DFT results

r2SCAN+rVV10 predicts that Pd_{V} in zircon-type LaVO4 (on 1 of 6 sublattice sites) has a net spin moment of the cell of 1 μB and a largest spin moment on one atom of 0.343 μB.
DFT-PBEsol gives Mn substituting for Cu in CuAl7 [P4/mmm] (1 in 8) (remark: doubtful) a net spin moment of the cell of 0.001 μB.
DFT (LDA) gives V_{Ga}^{0} (site 2 of 5) in Ga5AlN5As [P3m1] (48-site supercell) (remark: doubtful) a net spin moment of the cell of 0.049 μB and a largest spin moment on one atom of 0.005 μB.
TM gives Re substituting for Cu in stannite Cu2ZnSiTe4 [I-42m] (1 in 10) (remark: doubtful: the moment doesn't fit the electron count, so bands are partly filled on this k-mesh) a net spin moment of the cell of 1.502 μB and a largest spin moment on one atom of 0.746 μB.
DFT-PBEsol predicts that Pt_{Ta} in Ba2LaTaO6 [R-3] (on 1 of 4 sublattice sites) has a net spin moment of the cell of 1 μB and a largest spin moment on one atom of 0.372 μB.
GAM predicts that V_{Li}^{0} in double perovskite LiLa2SbO6 (40-site supercell) has a net spin moment of the cell of 1 μB and a largest spin moment on one atom of 0.080 μB.
DFT-PBEsol gives Zn6AgTi7O21 [P1] (middle pair) (remark: doubtful: the cell isn't fully relaxed) a net spin moment of the cell of 2 μB, a largest spin moment on one atom of 0.578 μB and an interaction energy of the pair (negative for attraction) of -0.163 eV.
rev-vdW-DF2 gives Hg_{Li} in Li2CrO2F [P-3m1] (on 1 of 8 sublattice sites) (remark: not the ground state; doubtful: the moment doesn't fit the electron count, so bands are partly filled on this k-mesh) a net spin moment of the cell of 12.18 μB and a largest spin moment on one atom of 2.854 μB.
N12 gives Ag_{Mn} (next to 4 Al and 4 Mn) in Mn2CoAl [F-43m] (x_Ag = 25%) (remark: doubtful: the moment doesn't fit the electron count, so bands are partly filled on this k-mesh) a net spin moment of the cell of 6.852 μB and a largest spin moment on one atom of 2.625 μB.
mTASK gives N_{O} (site 4 of 4) in SrGa2B2O7 [Cmcm] (x_N = 3.57%) a net spin moment of the cell of 1 μB and a largest spin moment on one atom of 0.616 μB.
DFT (LDA) gives Co_{Ga} in beta-GaTe (on 1 of 16 sublattice sites) a net spin moment of the cell of 1.997 μB and a largest spin moment on one atom of 1.565 μB.
DFT (r2SCAN) predicts that Sn_{Ge} (site 4 of 4) in Gd2Ge2O7 [P1] (on 1 of 8 sublattice sites) has a net spin moment of the cell of 56 μB and a largest spin moment on one atom of 6.943 μB.
r2SCAN+rVV10 gives Br_{Se} (next to 3 Hf) in Hf2ZrS4Se2 [P3m1] (on 1 of 8 sublattice sites) (remark: doubtful) a net spin moment of the cell of 0.213 μB and a largest spin moment on one atom of 0.026 μB.
TASK gives a neutral Sb vacancy (site 3 of 4) in a sheet of Sb4STe5 (20-atom cell) (remark: doubtful: the moment doesn't fit the electron count, so bands are partly filled on this k-mesh) a net spin moment of the cell of 1.222 μB and a largest spin moment on one atom of 0.198 μB.
DFT-PBEsol gives V_{Se}^{0} (site 4 of 4) in CsCr5Se8 [C2/m] (28-site supercell) (remark: doubtful: it relaxed to a cell whose proportions differ from the given one's by over 8%) a net spin moment of the cell of 32 μB and a largest spin moment on one atom of 3.339 μB.
DFT-PBEsol predicts that Cu substituting for Pd in U2PdS4 [Fdd2] (1 in 4) has a net spin moment of the cell of 17 μB and a largest spin moment on one atom of 1.828 μB.
hybrid DFT (HSE06) gives P_{O} (site 2 of 2) in CaNi4O8 [R-3m] (x_P = 3.12%) a net spin moment of the cell of 7 μB and a largest spin moment on one atom of 1.703 μB.
r2SCAN+rVV10 predicts that As_{Se} (site 2 of 2) in LaCu2BiO2Se2 [P4mm] (on 1 of 8 sublattice sites) (remark: doubtful) has a net spin moment of the cell of 0.333 μB and a largest spin moment on one atom of 0.040 μB.
hybrid DFT (HSE06) gives V_{Se}^{0} (3-fold site) in CrSn4Se8 [R-3m] (26-site supercell) a net spin moment of the cell of 4.227 μB and a largest spin moment on one atom of 2.924 μB.
r2SCAN+rVV10 predicts that Mn_{Hg} in cinnabar-type HgSe (on 1 of 12 sublattice sites) has a net spin moment of the cell of 5 μB and a largest spin moment on one atom of 4.439 μB.
DFT (r2SCAN) gives Te_{I}^{0} in a sheet of CoTeI (36-site supercell) (remark: doubtful: the moment doesn't fit the electron count, so bands are partly filled on this k-mesh) a net spin moment of the cell of 2.445 μB and a largest spin moment on one atom of 0.507 μB.
DFT (r2SCAN) predicts that N_{i}^{0} in GaAl2N3 [P4/nmm] (48-site supercell) (remark: doubtful) has a net spin moment of the cell of 0.500 μB and a largest spin moment on one atom of 0.155 μB.
mBJ predicts that Ni substituting for Al in calcite-type AlBO3 [R-3c] (1 in 8) has a net spin moment of the cell of 1 μB and a largest spin moment on one atom of 1.273 μB.
revTPSS gives Mg_{Si}^{0} in a sheet of MgSnSi2O6 (30-site supercell) a net spin moment of the cell of 2 μB and a largest spin moment on one atom of 0.224 μB.
DFT (LDA) gives C substituting for N (site 1 of 6) in Sc4InAlN6 [Pmm2] (1 in 24) (remark: doubtful: the moment doesn't fit the electron count, so bands are partly filled on this k-mesh) a net spin moment of the cell of 0.654 μB and a largest spin moment on one atom of 0.265 μB.
r2SCAN+D3(BJ) predicts that V_{In}^{0} (next to 1 Ga and 3 S) in ordered In0.5Ga0.5S0.5Se0.5 [R3m] (32-site supercell) has a net spin moment of the cell of 0.991 μB and a largest spin moment on one atom of 0.138 μB.
DFT-PBEsol gives Ge_{S} in chalcopyrite CuGaS2 (on 1 of 16 sublattice sites) (remark: doubtful) a net spin moment of the cell of 0.203 μB and a largest spin moment on one atom of 0.040 μB.
DFT (r2SCAN) predicts that Ni_{Mn} in Mg3MnO4 [Cmmm] (on 1 of 8 sublattice sites) has a net spin moment of the cell of 3 μB and a largest spin moment on one atom of 4.345 μB.
PBEsol+D3(BJ) predicts that Se_{I} (site 3 of 3) in CuInBrI3 [P1] (on 1 of 15 sublattice sites) has a net spin moment of the cell of 0.999 μB and a largest spin moment on one atom of 0.223 μB.
DFT (r2SCAN) gives C_{O} (6-fold site) in hexagonal Gd2O3 (on 1 of 18 sublattice sites) a net spin moment of the cell of 86 μB and a largest spin moment on one atom of 6.769 μB.
DFT-PBEsol predicts that Nb_{Ge} in Mg2GeO4 [Imma] (on 1 of 4 sublattice sites) (remark: doubtful: the cell isn't fully relaxed) has a net spin moment of the cell of 0.333 μB and a largest spin moment on one atom of 0.181 μB.
DFT (LDA) predicts that Mg_{i}^{0} in ordered Mg0.25Zn0.75WO4 [P2] (24-site supercell) has a net spin moment of the cell of 0.000 μB and a largest spin moment on one atom of 0.000 μB.